First-principles data

uncoated rutile-phase SnO<sub>2</sub>(110), ordered monolayer of the amine C10H6F17N (R-NH2 → RNH2*, R = 1H,1H,2H,2H-perfluorodecyl), grafting density 1.86 molecules/nm², 2 per simulation cell by rev-vdW-DF2 (remark: not checked against measurements; sensitive to the slab's thickness) => per-molecule reaction energy ΔE<sub>r</sub> (from the uncoated surface and gaseous reactant, ΔE<sub>r</sub> < 0 favorable) -2.55 eV, area-normalized reaction energy with respect to the uncoated substrate and the vapor (negative values favorable) -4.8 eV/nm²
clean hexagonal La<sub>2</sub>O<sub>3</sub>(0001), ordered monolayer of the phosphonic acid C10H6F17O3P (R-PO(OH)2 → RPO3H* + H*, R = 1H,1H,2H,2H-perfluorodecyl, H* on a surface anion), grafting density 3.74 molecules/nm², 2 per simulation cell by r2SCAN+rVV10 on rev-vdW-DF2 geometries (remark: not checked against measurements; protons moved, so the layer isn't quite the equation's product; includes a rearrangement of the surface) => per-molecule reaction energy ΔE<sub>r</sub> (from the uncoated surface and gaseous reactant, ΔE<sub>r</sub> < 0 favorable) -4.62 eV
unmodified nickel (111), ordered monolayer of the thiol C11H24OS (R-SH → RS* + ½ H2, R = 11-hydroxyundecyl), grafting density 3.85 molecules/nm², 1 per simulation cell by rev-vdW-DF2 (remark: not checked against measurements) => per-molecule reaction energy ΔE<sub>r</sub> (from the uncoated surface and gaseous reactant, ΔE<sub>r</sub> < 0 favorable) -2.61 eV, area-normalized reaction energy with respect to the uncoated substrate and the vapor (negative values favorable) -10.1 eV/nm², substrate work function before coating 5.37 eV
unmodified cobalt (0001), ordered monolayer of the carboxylic acid C7H5F9O2 (R-COOH → RCOO* + ½ H2, R = 1H,1H,2H,2H-perfluorohexyl), grafting density 2.72 molecules/nm², 1 per simulation cell by optB88-vdW on rev-vdW-DF2 geometries (remark: not checked against measurements) => per-molecule reaction energy ΔE<sub>r</sub> (from the uncoated surface and gaseous reactant, ΔE<sub>r</sub> < 0 favorable) -1.67 eV
unmodified ruthenium (10-10), ordered monolayer of the amine C4H11N (R-NH2 → RNH2*, R = butyl), grafting density 3.49 molecules/nm², 2 per simulation cell by optB88-vdW on rev-vdW-DF2 geometries (remark: not checked against measurements) => per-molecule reaction energy ΔE<sub>r</sub> (from the uncoated surface and gaseous reactant, ΔE<sub>r</sub> < 0 favorable) -1.69 eV
hydroxylated monoclinic-phase ZrO<sub>2</sub> (-111), bridging OH density 4.5 per nm², ordered monolayer of the aminosilane C16H37NSi (O-H* + R-SiMe2(NMe2) → O-SiMe2R* + HNMe2, R = dodecyl), grafting density 2.25 molecules/nm², 1 per simulation cell by rev-vdW-DF2 (remark: not checked against measurements; includes a rearrangement of the surface) => per-molecule reaction energy ΔE<sub>r</sub> (from the uncoated surface and gaseous reactant, ΔE<sub>r</sub> < 0 favorable) -1.73 eV, area-normalized reaction energy with respect to the uncoated substrate and the vapor (negative values favorable) -3.9 eV/nm²
bare CoSi2(111), ending in a Si-Co-Si trilayer, ordered monolayer of the carboxylic acid C5H10O2 (R-COOH → RCOO* + ½ H2, R = butyl), 4.1 molecules per nm², 2 per cell by r2SCAN+rVV10 on rev-vdW-DF2 geometries (remark: not checked against measurements) => per-molecule reaction energy ΔE<sub>r</sub> (from the uncoated surface and gaseous reactant, ΔE<sub>r</sub> < 0 favorable) -1.76 eV, substrate work function before coating 5.34 eV
unmodified tantalum (110), ordered monolayer of the phosphonic acid C2H7O3P (R-PO(OH)2 → RPO3H* + ½ H2, R = ethyl), grafting density 3.72 molecules/nm², 2 per simulation cell by BEEF-vdW on rev-vdW-DF2 geometries (remark: not checked against measurements) => per-molecule reaction energy ΔE<sub>r</sub> (from the uncoated surface and gaseous reactant, ΔE<sub>r</sub> < 0 favorable) -2.64 eV, substrate work function before coating 5.00 eV
bare rutile TiO2(110), ordered monolayer of C6H6O (R-OH → RO* + H*, R = phenyl, H* on a surface anion), 2.61 molecules per nm², 1 per cell by r2SCAN+rVV10 on rev-vdW-DF2 geometries (remark: not checked against measurements; sensitive to the slab's thickness) => per-molecule reaction energy ΔE<sub>r</sub> (from the uncoated surface and gaseous reactant, ΔE<sub>r</sub> < 0 favorable) -1.66 eV
bare NiAl(110), ordered monolayer of the carboxylic acid C3H6O2 (R-COOH → RCOO* + ½ H2, R = ethyl), 4.33 molecules per nm², 1 per cell by rev-vdW-DF2 (remark: not checked against measurements) => per-molecule reaction energy ΔE<sub>r</sub> (from the uncoated surface and gaseous reactant, ΔE<sub>r</sub> < 0 favorable) -1.63 eV, area-normalized reaction energy with respect to the uncoated substrate and the vapor (negative values favorable) -7.1 eV/nm², substrate work function before coating 4.96 eV
uncoated rutile-phase GeO<sub>2</sub>(110), ordered monolayer of the carboxylic acid C19H38O2 (R-COOH → RCOO* + H*, R = octadecyl, H* on a surface anion), grafting density 2.8 molecules/nm², 1 per simulation cell by optB88-vdW on rev-vdW-DF2 geometries (remark: not checked against measurements; sensitive to the slab's thickness) => per-molecule reaction energy ΔE<sub>r</sub> (from the uncoated surface and gaseous reactant, ΔE<sub>r</sub> < 0 favorable) -4.10 eV
β-Ga<sub>2</sub>O<sub>3</sub>, clean (010) surface, ordered monolayer of the thiol C12H26S (R-SH → RS* + H*, R = dodecyl, H* on a surface anion), grafting density 1.46 molecules/nm², 1 per simulation cell by r2SCAN+rVV10 on rev-vdW-DF2 geometries (remark: not checked against measurements; the uncoated surface has a lower, rebuilt form) => per-molecule reaction energy ΔE<sub>r</sub> (from the uncoated surface and gaseous reactant, ΔE<sub>r</sub> < 0 favorable) -4.01 eV
uncoated TiC(100) substrate, ordered monolayer of the thiol C10H5F17S (R-SH → RS* + ½ H2, R = 1H,1H,2H,2H-perfluorodecyl), grafting density 2.68 molecules/nm², 1 per simulation cell by BEEF-vdW on rev-vdW-DF2 geometries (remark: not checked against measurements) => per-molecule reaction energy ΔE<sub>r</sub> (from the uncoated surface and gaseous reactant, ΔE<sub>r</sub> < 0 favorable) -1.45 eV, substrate work function before coating 4.64 eV
bare AlN(10-10), ordered monolayer of the phosphonic acid C10H6F17O3P (R-PO(OH)2 → RPO3H* + H*, R = 1H,1H,2H,2H-perfluorodecyl, H* on a surface anion), 2.16 molecules per nm², 1 per cell by r2SCAN+rVV10 on rev-vdW-DF2 geometries (remark: not checked against measurements; protons moved, so the layer isn't quite the equation's product) => per-molecule reaction energy ΔE<sub>r</sub> (from the uncoated surface and gaseous reactant, ΔE<sub>r</sub> < 0 favorable) -7.79 eV
unmodified silver (111), ordered monolayer of the phosphonic acid C7H9O3P (R-PO(OH)2 → RPO3H* + ½ H2, R = benzyl), grafting density 4.63 molecules/nm², 2 per simulation cell by rev-vdW-DF2 (remark: not checked against measurements) => per-molecule reaction energy ΔE<sub>r</sub> (from the uncoated surface and gaseous reactant, ΔE<sub>r</sub> < 0 favorable) -1.48 eV, area-normalized reaction energy with respect to the uncoated substrate and the vapor (negative values favorable) -6.9 eV/nm², substrate work function before coating 4.78 eV
bare tetragonal SrTiO3(001), SrO-ended, ordered monolayer of the amine C18H39N (R-NH2 → RNH2*, R = octadecyl), 3.3 molecules per nm², 1 per cell by r2SCAN+rVV10 on rev-vdW-DF2 geometries (remark: not checked against measurements) => per-molecule reaction energy ΔE<sub>r</sub> (from the uncoated surface and gaseous reactant, ΔE<sub>r</sub> < 0 favorable) -2.28 eV
unmodified platinum (111), ordered monolayer of the phosphonic acid C12H27O3P (R-PO(OH)2 → RPO3H* + ½ H2, R = dodecyl), grafting density 5 molecules/nm², 1 per simulation cell by optB88-vdW on rev-vdW-DF2 geometries (remark: not checked against measurements; includes a rearrangement of the surface) => per-molecule reaction energy ΔE<sub>r</sub> (from the uncoated surface and gaseous reactant, ΔE<sub>r</sub> < 0 favorable) -2.27 eV
OH-saturated 4H-SiC(0001), each outermost Si carrying one OH, ordered monolayer of the aminosilane C16H21NSi (O-H* + R-SiMe2(NMe2) → O-SiMe2R* + HNMe2, R = biphenyl-4-yl), grafting density 3.05 molecules/nm², 2 per simulation cell by r2SCAN+rVV10 on rev-vdW-DF2 geometries (remark: not checked against measurements; on the hexagonally stacked one of this polytype's two terraces) => per-molecule reaction energy ΔE<sub>r</sub> (from the uncoated surface and gaseous reactant, ΔE<sub>r</sub> < 0 favorable) -0.43 eV
uncoated RuAl(110) substrate, ordered monolayer of the thiol C4H10S (R-SH → RS* + ½ H2, R = butyl), grafting density 3.99 molecules/nm², 1 per simulation cell by rev-vdW-DF2 (remark: not checked against measurements; r2SCAN+rVV10's magnetism here may be an artefact) => per-molecule reaction energy ΔE<sub>r</sub> (from the uncoated surface and gaseous reactant, ΔE<sub>r</sub> < 0 favorable) -2.46 eV, area-normalized reaction energy with respect to the uncoated substrate and the vapor (negative values favorable) -9.8 eV/nm², substrate work function before coating 4.95 eV
unmodified niobium (110), ordered monolayer of the amine C4H11N (R-NH2 → RNH2*, R = butyl), grafting density 5.21 molecules/nm², 2 per simulation cell by optB88-vdW on rev-vdW-DF2 geometries (remark: not checked against measurements) => per-molecule reaction energy ΔE<sub>r</sub> (from the uncoated surface and gaseous reactant, ΔE<sub>r</sub> < 0 favorable) -1.22 eV
bare MgO(100), ordered monolayer of the carboxylic acid C13H26O2 (R-COOH → RCOO* + H*, R = dodecyl, H* on a surface anion), 3.79 molecules per nm², 1 per cell by BEEF-vdW on rev-vdW-DF2 geometries (remark: not checked against measurements) => per-molecule reaction energy ΔE<sub>r</sub> (from the uncoated surface and gaseous reactant, ΔE<sub>r</sub> < 0 favorable) -1.99 eV
bare Ti(0001), ordered monolayer of the amine C18H39N (R-NH2 → RNH2*, R = octadecyl), 3.85 molecules per nm², 2 per cell by optB88-vdW on rev-vdW-DF2 geometries (remark: not checked against measurements; r2SCAN+rVV10's magnetism here may be an artefact; without spin, though the layer may be magnetic) => per-molecule reaction energy ΔE<sub>r</sub> (from the uncoated surface and gaseous reactant, ΔE<sub>r</sub> < 0 favorable) -3.24 eV
bare wurtzite ZnO(10-10), ordered monolayer of the thiol C11H22S (R-SH → RS* + H*, R = undec-10-enyl, H* on a surface anion), 3.98 molecules per nm², 2 per cell by rev-vdW-DF2 (remark: not checked against measurements) => per-molecule reaction energy ΔE<sub>r</sub> (from the uncoated surface and gaseous reactant, ΔE<sub>r</sub> < 0 favorable) -2.63 eV, area-normalized reaction energy with respect to the uncoated substrate and the vapor (negative values favorable) -10.5 eV/nm²
unmodified gold (111), ordered monolayer of the alcohol C10H5F17O (R-OH → RO* + ½ H2, R = 1H,1H,2H,2H-perfluorodecyl), grafting density 2.75 molecules/nm², 1 per simulation cell by r2SCAN+rVV10 on rev-vdW-DF2 geometries (remark: not checked against measurements; without the herringbone reconstruction) => per-molecule reaction energy ΔE<sub>r</sub> (from the uncoated surface and gaseous reactant, ΔE<sub>r</sub> < 0 favorable) -0.07 eV, substrate work function before coating 5.28 eV